Computed values

Within SevenNet-0 (machine-learned potential), the (0001) facet of Co3Ru in #194 (4.0 Å film) is found to have a surface energy of 1.78 J/m2.
The (110) facet of Ru2IrNi2Al5 in #99 (8.4 Å film) was studied in DFT-PBE (remark: doubtful: it includes the strain energy of another functional's geometry), where its surface energy equals 1.93 J/m2.
The (010) facet of ZrTiSiGe in #11 (3.7 Å film) was studied in DFT-PBE (remark: doubtful: it includes the strain energy of another functional's geometry), where its surface energy equals 1.67 J/m2.
Within DFT-PBE, the (101) facet of Mg2Zn in #139 (12.4 Å film) is found to have a surface energy of 0.82 J/m2.
The (100) facet of D023-ZrGa3 (10.0 Å film) was studied in DFT-r2SCAN (remark: doubtful: it includes the strain energy of another functional's geometry), where its surface energy equals 1.41 J/m2.
The (100) facet of TiNbO4 in #119 (7.9 Å film) was studied in DFT-PBEsol (remark: doubtful: it includes the strain energy of another functional's geometry), where its surface energy equals 0.67 J/m2.
The (111) facet of pyrite-type platinum diantimonide (11.2 Å film) was studied in DFT-PBEsol (remark: doubtful: the cells may differ in a second way, such as a distortion that only some of them made, so their differences needn't come from the stated change), where its surface energy equals 1.13 J/m2.
Within PET-OMat-S (machine-learned potential), the (10-10) facet of HfTa2C3 in #164 (8.3 Å film) is found to have a surface energy of 3.45 J/m2.
The (10-10) facet of nickeline (nickel monoarsenide) (12.6 Å film) was studied in DFT (LDA) (remark: doubtful: it includes the strain energy of another functional's geometry), where its surface energy equals 1.10 J/m2.
The (110) facet of CuSn4 in #68 (8.3 Å film) was studied in PET-MAD-S 1.6 (machine-learned potential) (remark: doubtful), where its surface energy equals 0.51 J/m2.
The (001) facet of Ti2NbCN2 in #71 (9.1 Å film) was studied in DFT-PBE, where its surface energy equals 2.38 J/m2.
Within DFT-PBEsol, the (110) surface of chalcopyrite CuInSe2 in I-42d (12.2 Å film) is found to have a surface energy of 0.41 J/m2.